## tantalum nitride in P6̄2m, V_N–C complex, C in 5-fold Ta coordination
PBEsol on rescaled r2SCAN geometries results
remark: not checked against measurements; the lowest interstitial has a host atom off its site, which may take a high barrier to reach; in the undisturbed crystal it would dissolve less, bind to vacancies much more strongly and perhaps move faster
binding energy Eb between the vacancy and the C interstitial (zero-point vibrations omitted, positive if binding is favourable): 4.28 eV
vacancy trap binding energy for the carbon interstitial (attraction positive, r2SCAN ZPVE included): 4.28 eV